r2SCAN predicts that ThGe (space group Fm-3m) has a phonon-limited resistivity at 300 K along the best direction in r2SCAN of 37.26 μΩ cm, a ratio of the highest to the lowest resistivity by direction in r2SCAN of 1, a phonon-limited resistivity at 77 K by Ziman's formula in r2SCAN of 6.05 μΩ cm, a rise of the phonon-limited resistivity with temperature at 300 K in r2SCAN of 0.357 % per K, a Drude lifetime of the electrons at 300 K in r2SCAN of 55.7 fs and a plasma energy in r2SCAN of 1.54 eV. r2SCAN+rVV10 predicts that NaBaScH6 (space group P-6) has a density of 3.14 g/cm³ and a cohesive energy of 2.90 eV/atom. r2SCAN gives RbZn$_2$Sb$_2$ (space group I4/mmm, #139) a phonon-limited resistivity at 300 K along the best direction of 23.77 μΩ cm, a ratio of the highest to the lowest resistivity by direction of 100.34, a phonon-limited resistivity at 77 K by Ziman's formula in r2SCAN of 8.07 μΩ cm, a rise of the phonon-limited resistivity with temperature at 300 K in r2SCAN of 0.34 % per K, a Drude lifetime of the electrons at 300 K in r2SCAN of 8.3 fs and a plasma energy in r2SCAN of 4.07 eV. PBEsol gives ScCuGe (space group P4/nmm, #129) a phonon-limited resistivity at 300 K along the best direction of 15.95 μΩ cm, a ratio of the highest to the lowest resistivity by direction of 2.98, a phonon-limited resistivity at 77 K by Ziman's formula of 2.72 μΩ cm, a rise of the phonon-limited resistivity with temperature at 300 K of 0.37 % per K, a Drude lifetime of the electrons at 300 K of 23.3 fs and a plasma energy in PBEsol of 3.20 eV. r2SCAN+rVV10 predicts that CsYTe$_2$ (space group P3m1, #156) has a net magnetic moment of 0.0 μB per atom. r2SCAN gives Ca$_5$Zn$_4$Ga (space group P4/mmm, #123) a volume of 24 Å³ per atom. r2SCAN gives RbAsTe$_2$ (space group R-3m, #166) a volume of 34 Å³ per atom. r2SCAN+rVV10 gives NaIrS$_2$ (space group Fd-3m, #227) a lowest optical vibration at Γ of 74 cm⁻¹ and a highest vibration at Γ, with the longitudinal shift of 373 cm⁻¹. r2SCAN+rVV10 predicts that Li$_3$Y$_4$Ir$_2$I$_6$ (space group Pm, #6) has a spin polarisation of the current, negative for the minority spin of 0.0 %, a root-mean-square Fermi velocity of 3.43 10⁵ m/s, a lowest plasma frequency of any direction of 0.14 eV, a resistivity times mean free path of 43.2 10⁻¹⁶ Ω m², a resistivity times mean free path, along the best axis of 28.3 10⁻¹⁶ Ω m² and a highest plasma frequency of any direction of 2.55 eV. r2SCAN gives FeIr (space group Pm-3m, #221) a net magnetic moment of 0.0 μB per atom. r2SCAN predicts that ordered MnSe$_{0.5}$S$_{0.5}$ (space group P4/nmm, #129) has a net magnetic moment of 0.0 μB per atom. r2SCAN, for the best-conducting or the mean polarisation predicts that ScSn (space group I4$_1$/amd, #141) (remark: above a zero of ε1 at 0.49 eV that is too damped to count) has an energy of the lowest plasmon for the best-conducting or the mean polarisation of 14.43 eV. r2SCAN gives BiBO$_3$ (space group Pnma, #62) a density of 7.38 g/cm³ and a cohesive energy of 5.34 eV/atom. HSE06 predicts that KIn(SeO$_3$)$_2$ (space group P-3, #147) has a computed band gap of 4.7 eV. r2SCAN gives TlSb (space group Fm-3m, #225) (wavelength: 633, thickness: 10) a least plasma energy over polarisations of 8.68 eV, a reflectance at 633 nm of 88 %, a plasmonic quality −ε1/ε2 at 633 nm of 2.48, a lightness L* of 96, a redness a* of 0.00 and a yellowness b* of -1. r2SCAN, for the best-conducting or the mean polarisation predicts that Li$_2$Pt$_2$Sn (space group P3m1, #156) (remark: above a zero of ε1 at 0.93 eV that is too damped to count) has an energy of the lowest plasmon for the best-conducting or the mean polarisation of 12.06 eV. r2SCAN gives BeScON (space group P3m1) a computed band gap of 2.9 eV. r2SCAN+rVV10 gives Sc$_2$PBr$_2$ (space group P-3m1, #164) a formation energy of -1.9 eV per atom. r2SCAN predicts that CdAu$_2$O$_4$ (space group I4$_1$/a, #88) has a shear modulus of 50 GPa and a Young's modulus of 132 GPa. r2SCAN gives RbZnVO$_4$ (space group P31c, #159) a formation energy of -2.3 eV per atom. PBEsol predicts that K2Pb2S3 (space group I213) has a net magnetic moment of 0.0 μB per atom. r2SCAN gives SrMg$_7$P (space group I4mm, #107) (species: O2) an energy given off on taking up O2 of 11.89 eV per molecule and a mass that the first step takes up as O2 of 9.7 %. r2SCAN+rVV10 predicts that BaSrNCl (space group R3m) has a formation energy of -1.7 eV per atom. PBEsol, harmonic predicts that Al2Ge2Nd (space group P-3m1, trigonal) has a mean force constant of Ge by PBEsol of 135 N/m.